| formula | symmetry | case | method | remark | result |
|---|---|---|---|---|---|
| monoclinic hafnium oxide | P2_1/c | complex of a tin atom occupying a hafnium lattice site and a tungsten atom occupying a hafnium lattice site, spin-1 center in the 0 charge state, symmetry close to C1 | DD-PBE0 on HSE06 geometries | - | net spin on all the Hf atoms 0.06 electrons; net spin on all the O atoms 0.43 electrons; net spin on all the Sn atoms 0.01 electrons; net spin on all the W atoms 1.50 electrons |
| HfZrO4 | Pc | Sc on Hf's site next to Ti on Hf's site, polar orthorhombic phase, Hf and Zr in alternate (001) planes, charge 0, spin 1/2, about C1 symmetry | r2SCAN on HSE06 geometries | a lower, rearranged state exists | net spin on all the Hf atoms 0.00 electrons; net spin on all the O atoms 1.06 electrons; net spin on all the Sc atoms -0.01 electrons; net spin on all the Ti atoms -0.03 electrons; net spin on all the Zr atoms -0.01 electrons |